Calculations on hexagonal Cs2Ir3Ge3 (space group P-6m2) with the learned potential PET-MAD, at its own relaxed structure and not DFT's yield a volume after relaxation with a machine learning potential of 27.36 Å³/atom, a ML-potential energy of formation for structures optimised with the same potential of -0.244 eV/atom and an energy relative to competing phases from a machine-learning potential at its own optimized geometries of 118 meV per atom. With the learned potential PET-MAD, at its own relaxed structure and not DFT's, we obtain for rhombohedral NaY4C2H (space group R-3m) a volume after relaxation with a machine learning potential of 21.69 Å³/atom, a ML-potential energy of formation for structures optimised with the same potential of -0.427 eV/atom and an energy relative to competing phases from a machine-learning potential at its own optimized geometries of 34 meV per atom. Calculations on rhombohedral Li7Sr2Pt (space group R3m) with the learned potential PET-MAD, at its own relaxed structure and not DFT's yield a volume after relaxation with a machine learning potential of 24.30 Å³/atom, a ML-potential energy of formation for structures optimised with the same potential of -0.141 eV/atom and an energy relative to competing phases from a machine-learning potential at its own optimized geometries of 79 meV per atom. Calculations on tetragonal Ba3Au2Sb4I2 (space group I4/mmm) with the learned potential PET-MAD, at its own relaxed structure and not DFT's yield a volume after relaxation with a machine learning potential of 32.90 Å³/atom, a ML-potential energy of formation for structures optimised with the same potential of -1.115 eV/atom and an energy relative to competing phases from a machine-learning potential at its own optimized geometries of 51 meV per atom. Calculations on YTh7C2 (space group R-3m) with the learned potential PET-MAD, at its own relaxed structure and not DFT's yield a volume after relaxation with a machine learning potential of 27.12 Å³/atom, a ML-potential energy of formation for structures optimised with the same potential of -0.163 eV/atom and an energy relative to competing phases from a machine-learning potential at its own optimized geometries of 59 meV per atom. Calculations on orthorhombic K2CuAs2 (space group Cmcm) with the learned potential PET-MAD, at its own relaxed structure and not DFT's yield a volume after relaxation with a machine learning potential of 25.57 Å³/atom, a ML-potential energy of formation for structures optimised with the same potential of -0.332 eV/atom and an energy relative to competing phases from a machine-learning potential at its own optimized geometries of 149 meV per atom. With the learned potential PET-MAD, at its own relaxed structure and not DFT's, we obtain for monoclinic MoBr2F (space group C2/m) a volume after relaxation with a machine learning potential of 23.40 Å³/atom, a ML-potential energy of formation for structures optimised with the same potential of -1.230 eV/atom and an energy relative to competing phases from a machine-learning potential at its own optimized geometries of 0.0 meV per atom. With the learned potential PET-MAD, at its own relaxed structure and not DFT's, we obtain for tetragonal ScAsTe (space group P4/nmm) a volume after relaxation with a machine learning potential of 22.08 Å³/atom, a ML-potential energy of formation for structures optimised with the same potential of -1.106 eV/atom and an energy relative to competing phases from a machine-learning potential at its own optimized geometries of 61 meV per atom. With the learned potential PET-MAD, at its own relaxed structure and not DFT's, we obtain for tetragonal AuIn2Ga2 (space group I4/mmm) a volume after relaxation with a machine learning potential of 21.79 Å³/atom, a ML-potential energy of formation for structures optimised with the same potential of 0.044 eV/atom and an energy relative to competing phases from a machine-learning potential at its own optimized geometries of 217 meV per atom. Calculations on hexagonal HfRh6Si3P (space group P-6m2) with the learned potential PET-MAD, at its own relaxed structure and not DFT's yield a volume after relaxation with a machine learning potential of 13.95 Å³/atom, a ML-potential energy of formation for structures optimised with the same potential of -0.923 eV/atom and an energy relative to competing phases from a machine-learning potential at its own optimized geometries of 45 meV per atom. Calculations on tetragonal SrRh2P4 (space group I4/mmm) with the learned potential PET-MAD, at its own relaxed structure and not DFT's yield a volume after relaxation with a machine learning potential of 18.43 Å³/atom, a ML-potential energy of formation for structures optimised with the same potential of -0.865 eV/atom and an energy relative to competing phases from a machine-learning potential at its own optimized geometries of 63 meV per atom. Calculations on orthorhombic SbTe (space group Cmcm) with the learned potential PET-MAD, at its own relaxed structure and not DFT's yield a volume after relaxation with a machine learning potential of 30.40 Å³/atom, a ML-potential energy of formation for structures optimised with the same potential of 0.029 eV/atom and an energy relative to competing phases from a machine-learning potential at its own optimized geometries of 159 meV per atom. With the learned potential PET-MAD, at its own relaxed structure and not DFT's, we obtain for NaCa2BiF4 (space group P4/mmm) a volume after relaxation with a machine learning potential of 19.08 Å³/atom, a ML-potential energy of formation for structures optimised with the same potential of -3.071 eV/atom and an energy relative to competing phases from a machine-learning potential at its own optimized geometries of 220 meV per atom. With the learned potential PET-MAD, at its own relaxed structure and not DFT's, we obtain for Sc2BeZn2Si (space group P3m1) a volume after relaxation with a machine learning potential of 16.08 Å³/atom, a ML-potential energy of formation for structures optimised with the same potential of -0.449 eV/atom and an energy relative to competing phases from a machine-learning potential at its own optimized geometries of 104 meV per atom. Calculations on trigonal Li3MgTeBr3 (space group P3m1) with the learned potential PET-MAD, at its own relaxed structure and not DFT's yield a volume after relaxation with a machine learning potential of 27.99 Å³/atom, a ML-potential energy of formation for structures optimised with the same potential of -1.544 eV/atom and an energy relative to competing phases from a machine-learning potential at its own optimized geometries of 34 meV per atom. With the learned potential PET-OMATPES, at its own relaxed structure and not DFT's, we obtain for orthorhombic TiNiB (space group Cmcm) a volume after relaxation with a machine learning potential of 10.41 Å³/atom, a ML-potential energy of formation for structures optimised with the same potential of -0.709 eV/atom and an energy relative to competing phases from a machine-learning potential at its own optimized geometries of 69 meV per atom. Calculations on Na2LaPdBi4 (space group P4/nmm) with the learned potential PET-MAD, at its own relaxed structure and not DFT's yield a volume after relaxation with a machine learning potential of 27.62 Å³/atom, a ML-potential energy of formation for structures optimised with the same potential of -0.603 eV/atom and an energy relative to competing phases from a machine-learning potential at its own optimized geometries of 5 meV per atom. Calculations on tetragonal Nb5Au2Cd (space group P4/mmm) with the learned potential PET-MAD, at its own relaxed structure and not DFT's yield a volume after relaxation with a machine learning potential of 18.23 Å³/atom, a ML-potential energy of formation for structures optimised with the same potential of -0.107 eV/atom and an energy relative to competing phases from a machine-learning potential at its own optimized geometries of 21 meV per atom. Calculations on trigonal AuIn2NbF6 (space group P-3) with the learned potential PET-MAD, at its own relaxed structure and not DFT's yield a volume after relaxation with a machine learning potential of 16.72 Å³/atom, a ML-potential energy of formation for structures optimised with the same potential of -2.379 eV/atom and an energy relative to competing phases from a machine-learning potential at its own optimized geometries of 94 meV per atom. Calculations on tetragonal Li2SrPdBi4 (space group P4/nmm) with the learned potential PET-MAD, at its own relaxed structure and not DFT's yield a volume after relaxation with a machine learning potential of 26.19 Å³/atom, a ML-potential energy of formation for structures optimised with the same potential of -0.534 eV/atom and an energy relative to competing phases from a machine-learning potential at its own optimized geometries of 42 meV per atom. Calculations on La2Rh3Zn (space group R-3m) with the learned potential PET-MAD, at its own relaxed structure and not DFT's yield a volume after relaxation with a machine learning potential of 18.91 Å³/atom, a ML-potential energy of formation for structures optimised with the same potential of -0.744 eV/atom and an energy relative to competing phases from a machine-learning potential at its own optimized geometries of -20 meV per atom. Calculations on tetragonal HfTi2Ta2Sb (space group P4/mmm) with the learned potential PET-MAD, at its own relaxed structure and not DFT's yield a volume after relaxation with a machine learning potential of 18.71 Å³/atom, a ML-potential energy of formation for structures optimised with the same potential of -0.158 eV/atom and an energy relative to competing phases from a machine-learning potential at its own optimized geometries of 141 meV per atom. With the learned potential PET-MAD, at its own relaxed structure and not DFT's, we obtain for ReSi2P2 (space group Cc) a volume after relaxation with a machine learning potential of 16.40 Å³/atom, a ML-potential energy of formation for structures optimised with the same potential of -0.226 eV/atom and an energy relative to competing phases from a machine-learning potential at its own optimized geometries of 99 meV per atom. Calculations on hexagonal YAg3Ga2 (space group P6/mmm) with the learned potential PET-MAD, at its own relaxed structure and not DFT's yield a volume after relaxation with a machine learning potential of 19.24 Å³/atom, a ML-potential energy of formation for structures optimised with the same potential of -0.244 eV/atom and an energy relative to competing phases from a machine-learning potential at its own optimized geometries of 147 meV per atom.